Relaxed structures from a DFT study of Mg on Ga's site at the P core of the Lomer edge dislocation in GaP (F-43m)

They can include metastable forms and reference structures, such as a clean host or a free molecule. Learned potentials proposed many of the starting structures, and made any amorphous part.

The defect in the dipole's cell (Ga279MgP280, net moment 1 μB), relaxed in r2SCAN:
560
Lattice="19.1433 -19.3605 -1.9294 19.1434 19.3605 1.9258 0 0 15.4207" pbc="T T T"
Ga 19.175 -17.297 -0.001
P 17.378 -15.855 0.002
P 21.189 -15.916 -0.002
Ga 19.663 -11.767 -0.003
Ga 23.5 -11.805 -0.003
Ga 15.911 -11.672 -0.003
Ga 12.147 -11.509 -0.002
P 25.494 -10.459 -0.003
P 21.598 -10.387 -0.003
P 10.208 -10.255 -0.001
P 14.078 -10.261 -0.003
P 17.821 -10.334 -0.003
Ga 8.288 -6.42 0
Ga 12.123 -6.419 -0.002
Ga 15.877 -6.307 -0.004
Ga 19.6 -6.222 -0.003
Ga 23.464 -6.204 -0.004
Ga 27.407 -6.13 0.018
Ga 31.296 -6.13 0.018
P 10.206 -5.171 -0.001
P 6.46 -5.022 0.002
P 13.952 -5.021 -0.004
P 17.66 -4.84 -0.003
P 21.47 -4.827 -0.004
P 25.361 -4.771 -0.009
P 33.341 -4.771 -0.009
P 29.352 -4.713 0.031
Ga 8.986 -1.201 0.001
Ga 11.421 -1.202 -0.002
Ga 5.321 -0.788 0.001
Ga 15.092 -0.788 -0.001
Ga 1.474 -0.71 0.001
Ga 18.941 -0.711 -0.001
Ga 22.817 -0.667 -0.002
Ga 35.886 -0.666 -0.004
Ga 26.717 -0.555 -0.007
Ga 31.987 -0.554 -0.008
P 18.787 -18.644 1.925
Ga 17.591 -14.501 1.928
Ga 21.401 -14.55 1.925
P 23.41 -13.204 1.924
P 19.548 -13.133 1.926
P 15.836 -12.994 1.926
Ga 10.207 -8.966 1.926
Ga 14.073 -8.97 1.925
Ga 17.828 -8.995 1.924
Ga 21.607 -8.997 1.924
Ga 25.487 -9.034 1.931
P 8.271 -7.707 1.928
P 12.144 -7.706 1.925
P 15.946 -7.622 1.924
P 19.693 -7.591 1.925
P 23.534 -7.614 1.924
P 27.408 -7.584 1.933
Ga 10.201 -3.897 1.927
Ga 6.563 -3.714 1.93
Ga 13.847 -3.712 1.923
Ga 17.473 -3.483 1.924
Ga 21.291 -3.452 1.923
Ga 25.231 -3.374 1.916
Ga 33.473 -3.374 1.916
Ga 29.351 -3.281 1.913
P 8.454 -2.438 1.928
P 11.953 -2.441 1.927
P 4.912 -2.126 1.928
P 15.501 -2.126 1.926
P 19.286 -2.062 1.925
P 23.143 -2.031 1.924
P 35.559 -2.03 1.922
P 27.147 -1.926 1.912
P 31.556 -1.925 1.911
Ga 7.863 1.832 1.927
Ga 12.547 1.83 1.927
Ga 3.89 2.017 1.928
Ga 16.524 2.015 1.927
Ga 20.383 2.062 1.928
Ga 24.158 2.132 1.935
Ga 34.545 2.133 1.932
Ga 27.702 2.57 1.919
Ga 31 2.57 1.919
P 10.209 2.983 1.927
P 5.996 3.329 1.926
P 14.418 3.326 1.928
P 18.369 3.443 1.928
P 22.181 3.504 1.931
P 25.758 3.771 1.927
P 32.944 3.771 1.925
P 29.351 4.12 1.926
Ga 8.272 7.419 1.927
Ga 12.143 7.419 1.928
Ga 16.057 7.554 1.927
Ga 19.895 7.592 1.928
Ga 23.647 7.688 1.927
Ga 27.412 7.851 1.926
P 10.208 8.881 1.926
P 14.065 8.901 1.927
P 17.96 8.971 1.928
P 21.737 9.025 1.928
P 25.48 9.098 1.927
Ga 19.958 13.138 1.928
Ga 23.679 13.052 1.928
Ga 16.095 13.157 1.926
P 18.088 14.533 1.925
P 21.897 14.52 1.927
P 25.359 -4.772 3.85
P 33.343 -4.772 3.85
Ga 35.867 -0.67 3.85
Ga 26.786 -0.587 3.843
Ga 31.918 -0.586 3.842
Ga 19.169 -17.3 3.852
P 17.367 -15.864 3.852
P 21.184 -15.918 3.851
Ga 19.663 -11.766 3.852
Ga 23.496 -11.81 3.854
Ga 15.911 -11.671 3.853
Ga 12.147 -11.507 3.853
P 25.49 -10.467 3.856
P 21.598 -10.387 3.852
P 10.208 -10.253 3.854
P 14.078 -10.26 3.853
P 17.82 -10.334 3.852
Ga 8.287 -6.42 3.856
Ga 12.124 -6.419 3.853
Ga 15.878 -6.306 3.851
Ga 19.602 -6.222 3.852
Ga 23.459 -6.209 3.851
Ga 27.383 -6.135 3.851
Ga 31.32 -6.135 3.851
P 10.206 -5.171 3.855
P 6.459 -5.022 3.857
P 13.953 -5.021 3.852
P 17.663 -4.839 3.852
P 21.474 -4.827 3.852
P 29.351 -4.662 3.868
Ga 8.986 -1.2 3.856
Ga 11.42 -1.2 3.853
Ga 5.316 -0.788 3.856
Ga 15.096 -0.789 3.853
Ga 1.464 -0.712 3.855
Ga 18.951 -0.713 3.853
Ga 22.836 -0.671 3.852
P 7.425 0.509 3.854
P 12.988 0.506 3.855
P 3.517 0.67 3.854
P 16.897 0.668 3.854
P 20.771 0.716 3.854
P 24.656 0.79 3.853
P 34.047 0.791 3.85
P 28.23 1.292 3.85
P 30.472 1.291 3.85
Ga 10.208 4.454 3.855
Ga 6.157 4.714 3.854
Ga 14.257 4.713 3.855
Ga 18.157 4.809 3.855
Ga 21.968 4.858 3.858
Ga 25.66 5.091 3.854
Ga 33.042 5.091 3.852
Ga 29.351 5.364 3.853
P 8.25 5.967 3.854
P 12.166 5.967 3.854
P 16.148 6.155 3.855
P 20.011 6.226 3.857
P 23.722 6.366 3.855
P 27.419 6.572 3.854
P 31.283 6.573 3.853
Ga 10.208 10.325 3.858
Ga 14.072 10.327 3.861
Ga 17.951 10.362 3.855
Ga 21.73 10.364 3.856
Ga 25.485 10.39 3.854
P 16.024 11.746 3.854
P 23.611 11.738 3.856
P 12.151 11.777 3.863
P 19.865 11.768 3.855
Ga 18.268 15.909 3.852
Ga 22.084 15.877 3.854
P 20.272 17.299 3.853
P 18.787 -18.644 5.78
Ga 21.398 -14.552 5.779
Ga 17.59 -14.502 5.776
P 23.407 -13.208 5.779
P 19.547 -13.134 5.778
P 15.836 -12.995 5.779
Ga 10.207 -8.966 5.782
Ga 14.073 -8.969 5.78
Ga 17.828 -8.994 5.779
Ga 21.607 -8.998 5.78
Ga 25.488 -9.03 5.78
P 8.271 -7.707 5.783
P 12.144 -7.706 5.781
P 15.947 -7.621 5.779
P 19.694 -7.591 5.78
P 23.535 -7.614 5.78
P 27.417 -7.571 5.78
Ga 10.201 -3.896 5.782
Ga 6.562 -3.714 5.785
Ga 13.847 -3.711 5.778
Ga 17.475 -3.483 5.78
Ga 21.294 -3.453 5.781
Ga 25.232 -3.377 5.78
Ga 33.471 -3.377 5.78
Ga 29.352 -3.233 5.78
P 8.453 -2.438 5.782
P 11.954 -2.44 5.781
P 4.91 -2.126 5.783
P 15.503 -2.126 5.781
P 19.289 -2.063 5.781
P 23.149 -2.032 5.781
P 35.553 -2.031 5.779
P 27.154 -1.927 5.78
P 31.549 -1.927 5.78
Ga 7.861 1.831 5.782
Ga 12.549 1.829 5.782
Ga 3.886 2.015 5.782
Ga 16.528 2.014 5.782
Ga 20.389 2.06 5.782
Ga 24.174 2.117 5.782
Ga 34.528 2.118 5.779
Ga 27.701 2.568 5.78
Ga 31.001 2.568 5.78
P 10.209 2.981 5.781
P 5.993 3.327 5.781
P 14.42 3.324 5.782
P 18.373 3.441 5.782
P 22.192 3.496 5.782
P 25.759 3.77 5.781
P 32.943 3.77 5.779
P 29.351 4.117 5.78
Ga 8.271 7.413 5.783
Ga 12.144 7.413 5.784
Ga 16.061 7.549 5.785
Ga 19.895 7.593 5.783
Ga 23.648 7.689 5.782
Ga 27.412 7.853 5.781
P 10.208 8.874 5.784
P 14.068 8.893 5.786
P 17.96 8.971 5.783
P 21.738 9.025 5.783
P 25.48 9.1 5.782
Ga 19.956 13.138 5.782
Ga 23.678 13.052 5.783
Ga 16.1 13.151 5.781
P 18.085 14.534 5.781
P 21.895 14.521 5.782
Ga 19.175 -17.298 7.707
P 17.377 -15.856 7.703
P 21.188 -15.917 7.707
Ga 19.662 -11.768 7.706
Ga 23.496 -11.81 7.705
Ga 15.911 -11.672 7.707
Ga 12.147 -11.509 7.708
P 25.49 -10.467 7.704
P 21.597 -10.389 7.707
P 10.208 -10.255 7.709
P 14.078 -10.261 7.707
P 17.82 -10.335 7.707
Ga 8.287 -6.42 7.711
Ga 12.124 -6.418 7.708
Ga 15.878 -6.306 7.706
Ga 19.602 -6.222 7.708
Ga 23.459 -6.209 7.709
Ga 27.383 -6.135 7.709
Ga 31.32 -6.135 7.709
P 10.206 -5.171 7.709
P 6.459 -5.022 7.712
P 13.954 -5.021 7.706
P 17.663 -4.839 7.708
P 21.474 -4.827 7.709
P 25.359 -4.771 7.711
P 33.343 -4.772 7.711
P 29.351 -4.662 7.692
Ga 8.986 -1.2 7.71
Ga 11.421 -1.2 7.707
Ga 5.316 -0.788 7.711
Ga 15.097 -0.789 7.708
Ga 1.464 -0.712 7.71
Ga 18.951 -0.713 7.709
Ga 22.836 -0.67 7.711
Ga 35.867 -0.67 7.709
Ga 26.786 -0.587 7.718
Ga 31.917 -0.586 7.717
P 7.425 0.509 7.709
P 12.988 0.506 7.71
P 3.517 0.67 7.71
P 16.897 0.668 7.71
P 20.771 0.716 7.709
P 24.656 0.79 7.71
P 34.047 0.791 7.707
P 28.23 1.291 7.71
P 30.472 1.291 7.71
Ga 10.208 4.451 7.709
Ga 6.156 4.712 7.709
Ga 14.258 4.71 7.71
Ga 18.159 4.807 7.709
Ga 21.969 4.858 7.706
Ga 25.661 5.09 7.709
Ga 33.042 5.09 7.707
Ga 29.351 5.363 7.707
P 8.249 5.963 7.709
P 12.166 5.964 7.71
P 16.15 6.15 7.71
P 20.011 6.225 7.709
P 23.722 6.366 7.709
P 27.419 6.572 7.707
P 31.283 6.572 7.706
Ga 10.208 10.323 7.71
Ga 14.071 10.331 7.71
Ga 17.952 10.361 7.71
Ga 21.729 10.365 7.711
Ga 25.485 10.39 7.71
P 16.024 11.746 7.71
P 23.61 11.738 7.711
P 12.142 11.79 7.709
P 19.864 11.769 7.71
Ga 18.264 15.908 7.709
Ga 22.082 15.877 7.71
P 20.268 17.298 7.708
P 18.8 -18.64 9.635
Ga 17.591 -14.501 9.634
Ga 21.402 -14.549 9.635
P 23.411 -13.204 9.635
P 19.549 -13.133 9.634
P 15.837 -12.995 9.635
Ga 10.207 -8.967 9.637
Ga 14.073 -8.971 9.635
Ga 17.828 -8.995 9.634
Ga 21.606 -8.997 9.634
Ga 25.487 -9.034 9.629
P 8.271 -7.708 9.638
P 12.143 -7.707 9.635
P 15.946 -7.622 9.634
P 19.693 -7.591 9.635
P 23.534 -7.614 9.636
P 27.408 -7.584 9.627
Ga 10.201 -3.897 9.637
Ga 6.563 -3.714 9.64
Ga 13.847 -3.711 9.633
Ga 17.473 -3.483 9.636
Ga 21.291 -3.452 9.638
Ga 25.23 -3.374 9.644
Ga 33.473 -3.374 9.644
Ga 29.353 -3.281 9.646
P 8.454 -2.438 9.637
P 11.953 -2.44 9.635
P 4.912 -2.125 9.638
P 15.501 -2.126 9.636
P 19.286 -2.062 9.637
P 23.143 -2.031 9.638
P 35.559 -2.03 9.637
P 27.147 -1.925 9.649
P 31.556 -1.925 9.648
Ga 7.863 1.831 9.637
Ga 12.548 1.829 9.637
Ga 3.889 2.016 9.637
Ga 16.525 2.015 9.636
Ga 20.384 2.062 9.636
Ga 24.158 2.132 9.629
Ga 34.545 2.132 9.626
Ga 27.702 2.57 9.641
Ga 31 2.57 9.641
P 10.209 2.982 9.637
P 5.995 3.327 9.637
P 14.418 3.324 9.638
P 18.369 3.443 9.638
P 22.181 3.504 9.633
P 25.758 3.771 9.635
P 32.944 3.771 9.633
P 29.351 4.12 9.634
Ga 8.271 7.413 9.635
Ga 12.144 7.413 9.636
Ga 16.061 7.549 9.636
Ga 19.896 7.591 9.637
Ga 23.647 7.688 9.637
Ga 27.412 7.851 9.636
P 10.208 8.874 9.636
P 14.068 8.893 9.634
P 17.96 8.97 9.638
P 21.738 9.025 9.638
P 25.48 9.098 9.637
Ga 19.956 13.138 9.638
Ga 23.678 13.052 9.639
Ga 16.1 13.151 9.639
P 18.085 14.534 9.638
P 21.895 14.521 9.637
Ga 27.407 -6.131 11.542
Ga 31.296 -6.13 11.542
P 29.351 -4.713 11.529
Ga 19.177 -17.296 11.563
P 17.378 -15.856 11.563
P 21.191 -15.915 11.563
Ga 19.663 -11.767 11.562
Ga 23.5 -11.805 11.563
Ga 15.912 -11.672 11.563
Ga 12.147 -11.51 11.564
P 25.494 -10.459 11.563
P 21.599 -10.387 11.562
P 10.208 -10.255 11.564
P 14.079 -10.262 11.563
P 17.821 -10.334 11.562
Ga 8.288 -6.421 11.566
Ga 12.123 -6.419 11.563
Ga 15.877 -6.307 11.561
Ga 19.6 -6.223 11.562
Ga 23.464 -6.204 11.563
P 10.206 -5.171 11.564
P 6.46 -5.022 11.567
P 13.952 -5.021 11.562
P 17.66 -4.84 11.563
P 21.47 -4.827 11.564
P 25.361 -4.771 11.569
P 33.342 -4.771 11.569
Ga 8.986 -1.202 11.565
Ga 11.421 -1.202 11.562
Ga 5.321 -0.788 11.566
Ga 15.092 -0.788 11.563
Ga 1.474 -0.71 11.565
Ga 18.941 -0.711 11.563
Ga 22.817 -0.666 11.564
Ga 35.886 -0.666 11.562
Ga 26.717 -0.554 11.568
Ga 31.987 -0.554 11.567
P 7.428 0.51 11.565
P 12.985 0.507 11.565
P 3.523 0.671 11.565
P 16.891 0.67 11.565
P 20.759 0.72 11.564
P 24.62 0.814 11.553
P 34.083 0.814 11.55
P 28.227 1.286 11.562
P 30.475 1.285 11.562
Ga 10.208 4.455 11.565
Ga 6.157 4.714 11.564
Ga 14.256 4.713 11.565
Ga 18.156 4.81 11.565
Ga 21.968 4.858 11.564
Ga 25.659 5.089 11.564
Ga 33.043 5.089 11.562
Ga 29.351 5.363 11.563
P 8.25 5.967 11.565
P 12.165 5.968 11.565
P 16.147 6.155 11.566
P 20.01 6.226 11.565
P 23.721 6.365 11.565
P 27.418 6.571 11.563
P 31.284 6.571 11.562
Ga 10.208 10.324 11.561
Ga 14.072 10.327 11.559
Ga 17.952 10.362 11.566
Ga 21.73 10.364 11.565
Ga 25.485 10.389 11.565
P 16.025 11.745 11.566
P 23.611 11.737 11.566
P 12.151 11.777 11.557
P 19.865 11.768 11.565
Ga 18.268 15.909 11.566
Ga 22.084 15.877 11.565
P 20.272 17.299 11.564
P 18.8 -18.64 13.492
Ga 17.591 -14.501 13.491
Ga 21.402 -14.549 13.491
P 23.411 -13.203 13.49
P 19.549 -13.133 13.49
P 15.837 -12.994 13.491
Ga 10.207 -8.967 13.492
Ga 14.073 -8.97 13.49
Ga 17.829 -8.995 13.489
Ga 21.609 -8.996 13.49
Ga 25.498 -9.019 13.49
Ga 29.351 -9.024 13.491
P 8.271 -7.708 13.493
P 12.144 -7.707 13.491
P 15.947 -7.622 13.489
P 19.694 -7.591 13.49
P 23.536 -7.612 13.49
P 27.42 -7.561 13.491
Ga 10.201 -3.898 13.492
Ga 6.566 -3.715 13.496
Ga 13.844 -3.712 13.489
Ga 17.463 -3.484 13.49
Ga 21.268 -3.451 13.491
Ga 25.192 -3.349 13.491
Ga 33.512 -3.349 13.49
Mg 29.352 -3.11 13.49
P 8.456 -2.438 13.493
P 11.951 -2.441 13.492
P 4.918 -2.125 13.493
P 15.495 -2.125 13.492
P 19.27 -2.06 13.492
P 23.107 -2.028 13.491
P 35.595 -2.028 13.49
P 27.024 -1.854 13.491
P 31.679 -1.854 13.49
Ga 7.864 1.832 13.492
Ga 12.546 1.83 13.492
Ga 3.891 2.018 13.493
Ga 16.523 2.016 13.492
Ga 20.381 2.063 13.492
Ga 24.159 2.131 13.492
Ga 34.544 2.132 13.489
Ga 27.704 2.567 13.491
Ga 30.998 2.566 13.49
P 10.209 2.984 13.493
P 5.997 3.329 13.492
P 14.416 3.326 13.494
P 18.367 3.444 13.493
P 22.181 3.504 13.493
P 25.759 3.769 13.491
P 32.942 3.769 13.49
P 29.351 4.119 13.49
Ga 8.272 7.419 13.492
Ga 12.143 7.419 13.492
Ga 16.057 7.554 13.494
Ga 19.895 7.592 13.493
Ga 23.647 7.688 13.492
Ga 27.412 7.851 13.491
P 10.208 8.881 13.493
P 14.065 8.901 13.493
P 17.959 8.971 13.494
P 21.737 9.025 13.493
P 25.48 9.098 13.492
Ga 19.958 13.137 13.492
Ga 23.679 13.052 13.494
Ga 16.095 13.156 13.493
P 18.088 14.533 13.493
P 21.897 14.52 13.493
P 7.428 0.511 15.42
P 12.985 0.507 15.421
P 3.524 0.672 15.421
P 16.891 0.67 15.42
P 20.759 0.72 15.421
P 24.62 0.814 15.431
P 34.083 0.814 15.428
P 28.227 1.285 15.419
P 30.475 1.285 15.418
Ga 10.208 4.456 15.42
Ga 6.158 4.716 15.42
Ga 14.255 4.714 15.421
Ga 18.156 4.81 15.421
Ga 21.967 4.859 15.421
Ga 25.659 5.089 15.419
Ga 33.043 5.089 15.417
Ga 29.351 5.362 15.418
P 8.25 5.969 15.42
P 12.165 5.969 15.421
P 16.146 6.155 15.421
P 20.01 6.226 15.421
P 23.721 6.366 15.42
P 27.418 6.571 15.419
P 31.284 6.571 15.417
Ga 14.06 10.342 15.42
Ga 17.949 10.363 15.421
Ga 21.729 10.365 15.421
Ga 25.485 10.389 15.42
P 16.023 11.748 15.42
P 23.611 11.737 15.421
P 12.139 11.799 15.42
P 19.864 11.769 15.421
Ga 18.291 15.91 15.42
Ga 22.094 15.877 15.42
P 20.287 17.301 15.419
